Crystal; Space group; Functional; Result
Au2 Ga2 Ni3; R-3m, #166; r2SCAN; resistivity times mean free path along worst axis 9.89 ×10⁻¹⁶ Ω m²
C24H22CuN4O4; P-1, #2; HSE06; calculated band gap 3.1 eV
Ba1 Ca1 O12 P4; P2_1/c, #14; r2SCAN; elastic constant (C46) 9.3 GPa
NiRh2B2; C2/c; r2SCAN; "electrons per atom (filled shells, Ni 3d) 8.8; band centre from the Fermi level (filled shells, Ni 3d) -2.41 eV; electrons per atom (filled shells, Rh 4d) 8.2; band centre from the Fermi level (filled shells, Rh 4d) -3.04 eV; electrons per atom (filled shells, B 2p) 2.5; band centre from the Fermi level (filled shells, B 2p) -5.14 eV"
YPd2Al4; Pnma; r2SCAN; "states at the Fermi level per eV per atom of its element (Y 4d) 0.65; states at the Fermi level per eV per atom of its element (Pd 4d) 0.14; states at the Fermi level per eV per atom of its element (Al 3p) 0.29"
Ba2 Bi2 O1 Zn2; P6_3/mmc, #194; r2SCAN+rVV10; "electrons per atom (filled shells, Ba 5p) 5.9; band centre from the valence band top (filled shells, Ba 5p) -13.52 eV; electrons per atom (filled shells, Zn 3d) 10; band centre from the valence band top (filled shells, Zn 3d) -7.34 eV; electrons per atom (filled shells, Bi 6s) 1.8; band centre from the valence band top (filled shells, Bi 6s) -10.74 eV"
SrPb2Br6; C2/m; r2SCAN+rVV10; distance to the next valence band 0.00 eV
SrPd5Sn3; Cmcm; r2SCAN; "interband ε2 (0.5 eV) 84; interband ε2 (0.75 eV) 53; interband ε2 (1 eV) 39; interband ε2 (1.25 eV) 30; interband ε2 (1.5 eV) 20; interband ε2 (2 eV) 14"
Ca1 Mg3 Rh1; P2_1/m, #11; r2SCAN; calculated band gap 0.0 eV
CaZnP14; Pnma; r2SCAN; electron effective mass 0.93 m_e
GdHS; P-6m2; r2SCAN; magnetic moment 0.0 μB/atom
Ag1 Au4 Ba2 Ga3; P-4m2, #115; r2SCAN; calculated band gap with spin-orbit coupling 0.00 eV